Calculated properties

- amorphous InGaZnO₄ generated with a cooling rate of 3 K/ps, Zn atom (bonded to 5 O at 2.00 to 2.40 Å), defect-free, quenched sample 5: r2SCAN with semicore states (remark: such values missed their lab check; a learned potential made the glass) ⁶⁷Zn NMR quadrupolar coupling parameter C_Q -22.9 MHz